Task: estimate the PBEsol result for Cs3Ag2AuCl6 (space group C2/m) (remark: doubtful).
Answer: hole effective mass (harmonic mean over directions) 3.003 m0

Task: estimate the mBEEF result for AgMn$_{2}$AlO$_{4}$ (space group I$\bar{4}$2m, tetragonal) (remark: not the ground state).
Answer: theoretical E$_{g}$ 0.25 eV

Q: What does PBEsol give for Al$_{3}$B$_{2}$Sb$_{5}$ (space group Imm2, orthorhombic)?
A: The formation energy per atom is 0.19 eV per atom.

Q: What does PET-OMAD-S (machine-learned potential) give for SrLaPt2P2 (space group P-3m1)?
A: The formation energy per atom is -1.28 eV per atom.